According to r²SCAN, AuAgSr₂ (space group No. 11) has a Fermi-level DOS projected onto Sr 4d orbitals (per eV per Sr atom) of 0.72, a Fermi-level DOS projected onto Ag 4d orbitals (per eV per Ag atom) of 0.027 and a Fermi-level DOS projected onto Au 5d orbitals (per eV per Au atom) of 0.046. At the r²SCAN level, Ag₂Cu₄La₃ (space group No. 12) shows a Fermi-level DOS projected onto La 5d orbitals (per eV per La atom) of 1.05, a Fermi-level DOS projected onto La 4f orbitals (per eV per La atom) of 0.13, a Fermi-level DOS projected onto Cu 3d orbitals (per eV per Cu atom) of 0.065 and a Fermi-level DOS projected onto Ag 4d orbitals (per eV per Ag atom) of 0.037. At the r²SCAN level, TaNbCrFe (space group F-43m) shows a Fermi-level DOS projected onto Ta 5d orbitals (per eV per Ta atom) of 0.22, a Fermi-level DOS projected onto Nb 4d orbitals (per eV per Nb atom) of 0.26, a Fermi-level DOS projected onto Cr 3d orbitals (per eV per Cr atom) of 0.41 and a Fermi-level DOS projected onto Fe 3d orbitals (per eV per Fe atom) of 0.40. At the r2SCAN+rVV10 level, Mn₅CoSe₁₂ (space group No. 12) shows a Fermi-level DOS projected onto Co 3d orbitals (per eV per Co atom) of 0.38, a Fermi-level DOS projected onto Mn 3d orbitals (per eV per Mn atom) of 0.10 and a Fermi-level DOS projected onto Se 4p orbitals (per eV per Se atom) of 0.33.